First-principles data

rev-vdW-DF2//r²SCAN+rVV10 predicts that a rearranged form of fluorinated monoclinic HfO2(-111), with F, after adsorbing 6.1 HF per nm² (1.31 nm² cell) (remark: a rebuilt layer, which a real surface needn't reach) has a vacuum-level shift ΔE<sub>vac</sub> from the unmodified surface, with the slab-interior potential as reference of -1.43 eV.
r²SCAN on HSE06 geometries predicts that interstitial Rh in diamond cubic Si (space group Fd-3m) (charge +1, spin 1, about Td symmetry, nucleus: Si with 4 Si at 2.35 to 2.36 Å, 4.54 Å from the atom with the most spin, mean of 12 alike) (remark: the isotropic part lacks core polarization) has a Si-29 contact hyperfine constant of -7.29 MHz and an anisotropic ²⁹Si hyperfine constant b (A∥ = a + 2b) of -1.50 MHz.
r²SCAN on r²SCAN+rVV10 geometries gives a surface N atom (bonded to H and Si, and to Sb of the adsorbate; accepting an H bond from N, donating an H bond to N; level with the adsorbate-free surface's top heavy atom) beside the adsorbed product of the step N-H* + Sb(OEt)3 → N-Sb(OEt)2* + EtOH on β-Si<sub>3</sub>N<sub>4</sub> (0001) facet functionalized with NH<sub>2</sub> at 6.0/nm² and NH at 6.0/nm² (coverage 0.67 per nm²) (remark: the product may have lower forms) an atoms-in-molecules (AIM) charge on N in the ground state of -1.75 e.
HSE06 hybrid DFT predicts that Ag<sub>i</sub> migration in fluorite CaF<sub>2</sub> (path: the lowest for long-range travel, charge 0) (remark: the supercell may bias an open shell's anisotropy; not checked against measurements) has a lowest slope of migration energy vs. tensile biaxial strain in the (001) plane among hop orientations of -12 meV/%, a strain derivative of the migration barrier for biaxial strain in the (001) plane (tensile positive), maximum over orientations of -5 meV/%, a lower limit over orientations of the slope of hopping barrier versus tensile strain, uniaxial loading along [110] of -44 meV/% and a maximum strain derivative of the migration barrier over orientations, uniaxial stress along [110] (tensile strain positive) of 43 meV/%.
HSE06 hybrid DFT gives the N<sub>O</sub>–S<sub>O</sub> pair in α-quartz SiO<sub>2</sub> (charge 0, spin 1/2, about C1 symmetry, nucleus: Si with 2 O at 1.61 to 1.62 Å, 1 N at 1.68 Å and 1 S at 2.09 Å, 1.68 Å from the atom with the most spin) (remark: the isotropic part lacks core polarization) a Si-29 contact hyperfine constant of 36.1 MHz and an anisotropic ²⁹Si hyperfine constant b (A∥ = a + 2b) of -0.96 MHz.
HSE06 hybrid DFT gives Y on Zr's site next to interstitial H in HfZrO4 (space group Pc) (polar orthorhombic phase, Hf and Zr in alternate (001) planes, charge +1, spin 1/2, about C1 symmetry, nucleus: Hf with 7 O at 2.05 to 2.22 Å, 2.15 Å from the atom with the most spin) (remark: a lower, rearranged state exists; the isotropic part lacks core polarization) a ¹⁷⁷Hf Fermi contact hyperfine interaction of -22.1 MHz and a ¹⁷⁷Hf anisotropic hyperfine parameter b (A∥ = a + 2b) of 0.72 MHz.
HISS predicts that an O vacancy with added 2 H near the interface of SiO2 on 4H-SiC(11-20) (0.6 Å into the amorphous SiO2 from interface 1) (remark: one site in one model; one charge is only metastable; the passivant doesn't stay bonded at the defect; a nearby site is lower; a lower state of another sort isn't counted; the same calculation in HSE06 missed its lab check) has an E(+4/+2) − E<sub>V</sub> in terms of the 4H-SiC valence band edge of -1.16 eV.
r2SCAN meta-GGA gives As on Si's site next to a vacancy of Si in 4H-SiC (space group P63mc) (on the hexagonal site of Si and the quasi-cubic site of Si, net spin 3 μB at charge 0 and 2 μB at charge -1, in a metastable form at charge -1) (remark: the same atoms are lower as another defect; the spin is unsure) a configuration-coordinate difference ΔQ between the q = 0 and q = -1 equilibrium geometries of 0.73 amu^½ Å and a peak atomic displacement for the 0/-1 charge-state pair of 0.06 Å.
r²SCAN with semicore states predicts that an O atom (bonded to 3 In and 1 Ga at 1.90 to 2.32 Å) in In-Ga-O in the amorphous phase (In:Ga at. ratio 2:1) (defect-free, quenched sample 3) (remark: such values missed their lab check; a learned potential made the glass; the sign means little, as η is near 1) has a ¹⁷O quadrupolar coupling constant C_Q of -1.88 MHz.
r²SCAN+rVV10//rev-vdW-DF2 predicts that the reaction cyclo[C(CH3)CH2CH2CH2CH2]* → cyclo[C(CH3)CH2CH2CH2CH]* + H* on Ir(100) (remark: the same calculation in rev-vdW-DF2 missed its lab check) has an E<sub>a</sub> from the adsorbed reactant of 0.21 eV.
PBEsol on rescaled r²SCAN geometries gives brittle cleavage along a (111) sheet of Sn solutes occupying Ge lattice sites in Ge (space group Fd-3m) (1.79 Sn per nm² or 1 per 4 primitive cells of the plane, neutral cell, cut between atomic planes 2.46 Å apart) (remark: not checked against measurements) a change in rigid work of separation per Sn atom relative to the pure crystal of -0.21 eV, a critical stress σ<sub>c</sub> for rigid cleavage, estimated at the r²SCAN peak-stress opening of 15.4 GPa and a relative change in peak traction compared with the pure crystal, estimated at the r2SCAN peak opening of -2.7 %.
LAK ΔSCF on r²SCAN geometries predicts that the O atom (of those within 4 Å) whose 1s level changes most at an O vacancy holding two H (charge 0) in Ga-Zn-O in the amorphous phase (Ga:Zn at. ratio 1:2) (remark: not checked against measurements; a learned potential made the glass; some sites include a lasting rearrangement of the glass) has a mean shift in O 1s core-electron binding energy (ΔCEBE) across 7 sites, measured from the oxygen average in the defect-free film of -0.21 eV, an O 1s BE shift vs. the defect-free film's O mean (lowest of 7 sites) of -1.17 eV, a highest O 1s core-level shift among 7 sites, relative to the mean O 1s binding energy of the defect-free film of 0.23 eV and a dispersion (1 s.d.) of oxygen 1s core-level shifts among 7 sites of 0.49 eV.
HISS predicts that the F<sub>O</sub>–Vac<sub>Ga</sub> pair in beta-Ga<sub>2</sub>O<sub>3</sub> (space group C2/m) (on the Ga site with 4 O neighbours at a mean 1.84 Å and the O site with 3 Ga neighbours at a mean 1.91 Å, net spin 3 μB at charge +1 and 2 μB at charge 0, in a metastable form at charge 0) (remark: the spin is unsure; such values missed their lab check) has a Franck–Condon energy E<sub>FC</sub> in final charge state +1, from the ground-state geometry of initial charge state 0 of 1.44 eV, a Huang–Rhys factor in charge state +1, starting from the geometry of charge state 0 of 34, an effective phonon energy at charge +1, +1/0 configuration coordinate of 37 meV, a Franck–Condon energy E<sub>FC</sub> in final charge state 0, from the ground-state geometry of initial charge state +1 of 1.52 eV, a Huang–Rhys factor in charge state 0, starting from the geometry of charge state +1 of 33 and an effective phonon energy at charge 0, +1/0 configuration coordinate of 41 meV.
optB88-vdW//rev-vdW-DF2 gives the reaction Pt(acac)2(g) + 3/2 SiH(CH3)3(g) → Pt(s) + 3/2 SiH3OC(CH3)(CHC(CH3)(O))(g) + 1/2 CH3C(CH2)OH(g) + 5/2 C2H4(g) + 1/2 HCHO(g) (acac: acetylacetonate) (remark: this method missed its lab check, putting depositions too far uphill) a reaction energy from total electronic energies of 3.15 eV, a Gibbs free energy change at 200 °C for gaseous reactants and products each at 1 bar of 0.95 eV, a Gibbs free energy change at 300 °C for gaseous reactants and products each at 1 bar of 0.56 eV and a Gibbs free energy change at 400 °C for gaseous reactants and products each at 1 bar of 0.17 eV.
rev-vdW-DF2 gives the surface step Rh(acac)(CO)<sub>2</sub>* → Rh(acac)(CO)* + CO* on Al-precovered Rh(111) (11.4 Al/nm²) (1.57 nm² cell, acac: acetylacetonate) (remark: this method missed its lab check on clean surfaces' barriers; the layer has a lower arrangement that the search missed; the surface itself rearranges; the search may have missed a lower arrangement of the layer; it binds differently on the clean surface) a difference in gas-referenced transition-state energy between the covered and clean surfaces (covered − clean) of -0.40 eV.
PBEsol on HSE06 geometries predicts that Cl on O's site next to Nb on Zr's site in monoclinic ZrO2 (space group P21/c) (charge 0, spin 1, on the O site with 3 Zr at a mean 2.09 Å, about C1 symmetry, nucleus: O with 3 Zr at 2.14 to 2.22 Å and 1 Nb at 2.18 Å, 2.18 Å from the atom with the most spin) has a ¹⁷O isotropic hyperfine coupling constant of 0.50 MHz, an A<sub>dip</sub>(¹⁷O) (A∥ = A<sub>iso</sub> + 2A_dip) of 2.20 MHz, a ¹⁷O C<sub>Q</sub> of 0.68 MHz and an integrated spin magnetization in the atom's Voronoi volume of 0.069 electrons.
PBE0-D3(BJ)//ωB97X-D3(BJ) gives the post-reaction complex for the gas-phase ligand metathesis MoF<sub>5</sub> + SiH(CH<sub>3</sub>)<sub>3</sub> → MoHF<sub>4</sub> + SiF(CH<sub>3</sub>)<sub>3</sub> (doublet) (remark: not checked against measurements) an enthalpy relative to the separated reactants at 298 K of -88.6 kJ/mol.
RPBE//rev-vdW-DF2 gives CH<sub>3</sub>OH* → CH<sub>2</sub>OH* + H* on Mo(110) precovered with 6.2 I/nm² (1.12 nm² cell) (remark: the reactant is unbound in this method, so this means little) an E<sub>a</sub> from the adsorbed reactant of 1.34 eV.
HISS gives the hydrogen interstitial (H_i) in the vicinity of the monolayer WSe<sub>2</sub>/a-HfO<sub>2</sub> interface (5.6 Å into the amorphous HfO2 from interface 2, bonded to 1 O at charge +1, bonded to 3 Hf at charge -1) (remark: one site in one model; shallow levels aren't counted) a lowest-energy charge state when the Fermi level lies at the monolayer WSe<sub>2</sub> valence-band edge of 1 e and a stable defect charge at E<sub>C</sub> − E<sub>F</sub> = 0 in 1L WSe<sub>2</sub> of -1 e.
TASK on r²SCAN+rVV10 geometries predicts that the short-circuited Ru(0001)/Pca2_1-ZrO<sub>2</sub>(111)/Ru(0001) heterostructure (6 cation planes thick, hcp Ru strained to fit the film, abrupt single-domain model, polarization counted from cubic fluorite, with 1/2 N added for each outermost cation at its top interface) (remark: not checked against measurements; such voltages were far off in lab checks, mostly with the wrong sign) has a V<sub>built</sub>-in (top-electrode minus bottom-electrode electron barrier, zero electric displacement) of 0.20 V.
HSE06 hybrid DFT predicts that the F-decorated V_N near the interface between Al<sub>2</sub>O<sub>3</sub> and GaN(0001) (6.2 Å into the GaN from interface 2, the N face, (000-1), of GaN against Al2O3) (remark: one site in one model; not checked against measurements) has a reaction energy ΔE of passivation by atom exchange with F<sub>2</sub> molecules, for a Fermi level in the middle of the GaN band gap (ΔE < 0 if exothermic) of -4.18 eV and a passivation reaction energy (negative if exothermic) from HF, releasing 1/2 H<sub>2</sub>, Fermi level at mid-gap of GaN of -1.28 eV.
harmonic transition-state theory on RPBE//rev-vdW-DF2 predicts that the reaction Ru(C6H6)(chd)* → Ru(chd)* + C6H6* on Ru(10-15) precovered with 5.9 NH per nm² (1.69 nm² cell, chd: 1,3-cyclohexadiene) (remark: the layer rearranges into a higher form than its reference, and a lower one may exist; the search may have missed a lower arrangement of the layer; may be too fast, as any rise to the separated fragments isn't counted; the reactant is unbound in this method, so this means little) has a log10 of the forward rate constant in s⁻¹ at 200 °C of 6.7, a log10 of the forward rate constant in s⁻¹ at 300 °C of 7.9 and a log10 of the forward rate constant in s⁻¹ at 400 °C of 8.7.
r²SCAN on rescaled PBEsol geometries gives a free-standing 0.61 nm diameter [110] nanowire of Ni (space group Fm-3m) (7 atoms per repeat, 300 K, current along the wire) (remark: not checked against measurements) a ballistic-limit conductance (chemical potential shift Δμ = -0.2 eV) of 5.94 G₀, a ballistic-limit conductance (chemical potential shift Δμ = -0.1 eV) of 6.95 G₀, a ballistic-limit conductance (chemical potential shift Δμ = +0.1 eV) of 7.05 G₀ and a ballistic-limit conductance (chemical potential shift Δμ = +0.2 eV) of 6.38 G₀.
ωB97X-D3(BJ) predicts that the reactant adduct in the vapor-phase protolysis step RhCl3 + HBr → RhBrCl2 + HCl (spin multiplicity 1) has a Rh-Cl bond length (bond that breaks during the reaction) of 2.20 Å, a MBO of the Rh–Cl bond that breaks in the reaction of 1.01, a H-Br bond length (bond that breaks during the reaction) of 1.43 Å, a MBO of the H–Br bond that breaks in the reaction of 0.93, a distance between the Rh and Br atoms that become bonded in the reaction of 2.59 Å and a Mayer bond order for the rhodium–bromine bond established in the course of the reaction of 0.45.
HSE06 hybrid DFT predicts that Co<sub>La</sub> in A-La<sub>2</sub>O<sub>3</sub> (net spin 4 μB at charge 0 and 3 μB at charge -1) (remark: such barriers missed their lab check, and real ones can be far lower) has a ΔE<sub>b</sub> for electron capture, q = 0 (classical, from potential energy curves along the configuration coordinate) of 0.79 eV and a Marcus barrier for electron capture in charge state 0 of 0.68 eV.
DFT (PBEsol) predicts that the band of the symmetric Mo-Cl stretch of Cl bonded to Mo (mixed with the motion of the slab's own bonds; skeletal bend at Mo bonded to three Cl and two O; one mode per cell) at the reacting site after the step O-MoCl4* + H2O → O-MoCl3(OH)* + HCl (earlier: MoCl5 binds at O-H and loses Cl as HCl) on hydroxylated α-Al2O3(0001), with 15.3 bridging OH per nm² (1.4 nm² cell) (remark: such values missed their lab check in r2SCAN+rVV10; the product may have lower forms; less sure, as it couples to atoms that were held) has a wave number (harmonic) of 345 cm⁻¹.
HSE06 on r²SCAN geometries predicts that an In atom (with a share of the trapped electrons; neighbours O at 2.14, 2.21, 2.33 and 2.36 Å; nearest metal Ga at 2.86 Å; 1.87 Å from the defect) at an O vacancy holding one H (charge -1; as H on metal; the missing O was bonded to 2 In and 1 Ga; nearest metals In at 1.9 Å, Ga at 1.9 Å, In at 2.4 Å, Zn at 2.6 Å and Zn at 3.3 Å) in amorphous In-Ga-Zn oxide (In:Ga:Zn = 2:1:3) (remark: such values missed their lab check, which had only other elements; a learned potential made the glass; it may ionize in a larger cell; metals trap two of the electrons, and in HSE06 such forms are almost never as stable as charge +1; the sign means little, as η is near 1) has a ¹¹⁵In quadrupolar coupling constant C_Q of -263 MHz and an electric field gradient asymmetry parameter of 0.91.
r²SCAN ΔSCF on r²SCAN+rVV10 geometries gives a Cl atom (in ClMoO2; bonded to Mo) of the adsorbed product of the step MoO2Cl2 → MoO2Cl* + Cl* on distorted, bare (100) slab of cubic TaN (coverage 0.65 per nm²) (remark: its lab check passed, but had no case like this; the thin slab distorts; the surface is metastable, as it has a lower form; the program warned about the relaxation's electronic state; the slab is probably too thin, so it may be 0.4 eV off; the product may have lower forms) a binding energy of the Cl 2p3/2 photoemission line (zero at the Fermi level, calibrated using one measured line) of 198.15 eV.
ωB97M-V//ωB97X-D3(BJ) predicts that the gas-phase protolysis SnCl4 + (CH3)3CNH2 → Sn((CH3)3CNH)Cl3 + HCl (remark: this method missed its lab check on activation energies; the saddle lies below the separated products) has an activation enthalpy at 298 K relative to the separated reactants on the singlet surface of 36.1 kJ/mol.
HSE06 ΔSCF on r²SCAN+rVV10 geometries gives a Cl atom (in Cl4Ta; bonded to Ta, and to In of the surface; Cl-Ta 2.55 Å, Cl-surface In 2.51 Å) of reacted TaCl5 (split into Cl4Ta (on In and O) and Cl (on In)) on pristine bixbyite-type In<sub>2</sub>O<sub>3</sub>(111) (coverage 0.56 per nm²) (remark: not checked against measurements; other products may be lower) a Cl 2p3/2 binding energy shift with respect to the mean Cl bonded to Ta in the free TaCl<sub>5</sub> molecule (5 atoms) of -1.90 eV.
HSE06 hybrid DFT gives the Ge<sub>C</sub>–C<sub>i</sub> pair in diamond (C) (charge -1, spin 1/2, about Cs symmetry, nucleus: C with 4 C at 1.44 to 1.60 Å, 2.26 Å from the atom with the most spin, mean of 2 alike) a smallest-magnitude principal value of the ¹³C hyperfine tensor of 29.4 MHz, a middle principal component of the carbon-13 HFC tensor (ordered by magnitude) of 30.0 MHz, a principal ¹³C hyperfine coupling constant of largest magnitude of 39.9 MHz and a core-polarization correction to the ¹³C Fermi-contact hyperfine coupling of -2.57 MHz.
r²SCAN+rVV10 predicts that initially bare Ag(111), after adsorbing 10.4 O per nm² (0.86 nm² cell) (remark: a rebuilt layer, which a real surface needn't reach) has a broken back-bond count per simulation cell of 30.